Calculated properties

When the (11-20) surface of B2NP (P3m1) (8.7 Å film) is calculated with PBE, the surface formation energy is -0.17 J/m².
We ran LDA on the (11-20) surface of α-MoB2 (P6/mmm) (7.6 Å film) (remark: doubtful: it includes the strain energy of another functional's geometry) and found that its surface formation energy is 2.87 J/m².
When the Ti3Cr2N5 (1 0 0) surface (No. 12) (film 17.0 angstroms in thickness) is calculated with PBEsol, the surface formation energy is 2.69 J/m².
We ran PBEsol on the ordered Hf0.5Zr0.5Se2 (11-20) surface (No. 166) (film 9.9 angstroms in thickness) and found that its surface formation energy is 0.01 J/m².
When the PtPdSi (10-10) surface (No. 189) (film 16.7 angstroms in thickness) is calculated with PBEsol, the surface formation energy is 1.86 J/m².
We ran revPBE on the K2PdF4 (0 0 1) surface (No. 139) (film 19.2 angstroms in thickness) (remark: doubtful) and found that its surface formation energy is 0.21 J/m².
When the PbSiGe2 (11-20) surface (No. 160) (film 4.2 angstroms in thickness) is calculated with PBE, the surface formation energy is 0.53 J/m².
When the SiSe2 (1 1 0) surface (No. 122) (film 10.6 angstroms in thickness) is calculated with r2SCAN (remark: doubtful: it includes the strain energy of another functional's geometry), the surface formation energy is 0.52 J/m².
When the Pd (0 0 1) surface (film 13.7 angstroms in thickness) is calculated with r2SCAN, the surface formation energy is 1.74 J/m². Experimentally, Pd (fcc, Fm-3m) has a mean surface energy of 2.1 J/m².
When the CaC2-type SrC2 (1 1 0) surface (film 11.6 angstroms in thickness) is calculated with PBEsol (remark: doubtful: it includes the strain energy of another functional's geometry), the surface formation energy is 0.40 J/m².
When the (110) surface of SnSiO4 (C2221) (15.8 Å film) is calculated with LDA (remark: doubtful: it includes the strain energy of another functional's geometry), the surface formation energy is 0.46 J/m².
We ran LDA on the MnP-type PtGe (1 0 0) surface (film 11.5 angstroms in thickness) (remark: doubtful: it includes the strain energy of another functional's geometry) and found that its surface formation energy is 1.72 J/m².
We ran PBE on the MoGeSi (1 1 0) surface (No. 107) (film 7.0 angstroms in thickness) and found that its surface formation energy is 1.87 J/m².
When the (111) surface of PtAg3 (Pm-3m) (6.9 Å film) is calculated with PW91 (remark: doubtful: it includes the strain energy of another functional's geometry), the surface formation energy is 0.87 J/m².
When the (001) surface of InSc2N3 (Immm) (9.6 Å film) is calculated with optB88-vdW (remark: doubtful: it includes the strain energy of another functional's geometry), the surface formation energy is 2.84 J/m².
We ran BLYP+D3(BJ) on the cubic CdSe (1 1 0) surface (No. 216) (film 8.6 angstroms in thickness) and found that its surface formation energy is 0.60 J/m².